Task: estimate the PET-OMat-S (machine-learned potential) result for the (010) surface of HfZrS4 (P21/c) (9.4 Å film).
Answer: E_surf 0.4 J m-2

Task: estimate the rev-vdW-DF2 result for a zinc-for-indium substitution (Zn_In) in InBi (P4/nmm) (1 of 16 replaced) (remark: doubtful: it includes the strain energy of another functional's geometry).
Answer: substitutional energy 0.5 eV